At the r2SCAN level, one fluorine atom introduced into the amorphous TaN structure (in one cell, at the highest saddle of the easiest endless path, with nearby atoms Ta 2.10, Ta 2.10, Ta 2.20, Ta 2.32 Å away, without zero-point energy) (remark: not checked against measurements; an unconverged hop may be higher; for H in metallic glasses such barriers are mostly above the measured ones; a learned potential made the glass) shows an activation energy Q_p for permeation from gaseous F2 on a per-atom basis of -0.90 eV and an activation energy of the diffusion coefficient of 2.85 eV. At the LAK on r2SCAN geometries level, an O atom (bonded to 3 In and 1 Ga at 1.83 to 2.35 Å) in a-InGaZnO4 at a low density of 5.24 g/cm³ (quenched sample no. 7, free of defects) (remark: such values missed their lab check; a learned potential made the glass) shows a C_Q(¹⁷O) of -2.63 MHz. According to rev-vdW-DF2//r2SCAN+rVV10, the reaction O-H* + HfCp2Me2 → O-Hf(C5H5)Me2* + CpH (HfCp2Me2 = bis(cyclopentadienyl)dimethylhafnium) at a full inhibitor layer of (dimethylamino)trimethylsilane (bound by SiMe3(NMe2) + H* → SiC3H9* + C2H7N; 2.5 per nm²), less one molecule per cell, on a-HfO2 with a surface OH coverage of 6.7 per nm² (1.19 nm² surface unit cell) (remark: not checked against measurements; one patch of a glass that a learned potential made) has a reaction energy with the products still adsorbed, referenced to the separated reactants of -0.89 eV and an energy of the separated products relative to the separated reactants of -0.52 eV. According to ωB97M-V//r2SCAN+rVV10, SiH(NMe2)3 adsorbed on Si(100)-(2×1), with one NH2 and one H on each dimer, and every NH2 on the same side of the row (0.85 intact molecules per nm²) (remark: not checked against measurements) has an adsorption energy (negative if bound) of -0.74 eV. According to ωB97M-V//ωB97X-D3(BJ), an intermediate of the gas-phase ligand exchange Ir(acac)(cod) + BH3 → IrH(cod) + BH2OC(CH3)(CHC(CH3)(O)) (singlet, with both the old and the new bonds; acac: acetylacetonate, cod: 1,5-cyclooctadiene) (remark: not checked against measurements) has an enthalpy at 298 K with respect to the infinitely separated reactants of -87.5 kJ/mol. At the r2SCAN+rVV10//rev-vdW-DF2 level, the elementary step Mo(NH)(OH)* → MoO(NH)* + H* on β-Mo2N(001) (Mo/N termination) (remark: this method puts whole depositions too far uphill) shows an energy change of the surface reaction, each species adsorbed on its own of -0.60 eV. According to r2SCAN+rVV10, a Pca2_1 ZrO2 (101) slab in vacuum (8 cation layers) (polar axis: c, biaxial strain: +3%, adsorbates: none) (remark: not checked against measurements; it may have no barrier to the lower form; only metastable) has an interplanar spacing of cation planes 7 and 8, indexed from the surface the polarization points toward of 1.611 Å. According to PBEsol ΔSCF on r2SCAN+rVV10 geometries, a Cl atom (bonded to Zr, and to Al of the surface; Cl-Zr 2.62 Å, Cl-surface Al 2.27 Å; one of 2 alike) of intact adsorbed ZrCl4 on bare α-Al2O3 (0001) substrate (coverage 0.73 × 10¹⁴ cm⁻²) (remark: its lab check passed, but had no case like this) has a Cl 2p3/2 core ionization energy (relative to the vacuum level of the surface with no adsorbate, calibrated using one experimental peak) of 204.59 eV. According to HISS, oxygen interstitial (O_i) in amorphous In-Zn oxide with In:Zn = 1:2 (at a site where it rests at charge 0 as a peroxide ion, with O bonded to Zn at 2.00 Å, Zn at 2.07 Å, In at 2.24 Å, and O bonded to In at 2.19 Å, In at 2.51 Å) (remark: a learned potential made the glass; not checked against measurements, and a related check on crystals missed; one site in one model) has a (0/2−) defect level below the bottom of the conduction band of 1.22 eV and a (0/2−) defect level above the top of the valence band of 1.82 eV. According to DLPNO-CCSD(T)/CBS//B3LYP-D4 plus ωB97M-V/SMD solvation with no outer waters, the substitution step from [SnF(OH)3(H2O)2] + HF to [SnF2(OH)2(H2O)2] + H2O in water (remark: not checked against measurements, and ωB97M-V/SMD's mean absolute error on binding constants is 8.1 log units) has a log K value for the reaction at 25 °C of 6.5. According to r2SCAN+rVV10 on r2SCAN geometries, interstitially incorporated Mo in amorphous Ta2O5 (q = +5 e, Fermi level in mid-gap, arithmetic mean over the global-minimum sites of the cells) (remark: not checked against measurements; a learned potential made the glass) has a solution energy relative to bulk Mo of -2.06 eV and a dissolution energy with respect to a free Mo atom of -8.05 eV. At the r2SCAN + Boltzmann transport with a constant mean free path level, 1T-Ta2CS2 [P-3m1] (r2SCAN structure) (remark: not checked against measurements; without dispersion, so weakly bound layers or chains may lie too far apart) shows an orbital contribution to the transverse MR ratio (3-axis avg., B·λ = 100 T·nm) of 1.8 %, an orbital contribution to the transverse MR ratio (3-axis avg., B·λ = 1000 T·nm) of 60 %, a longitudinal orbital MR (three-axis average, field × mean free path = 100 T nm) of 1.5 % and a longitudinal orbital MR (three-axis average, field × mean free path = 1000 T nm) of 22 %.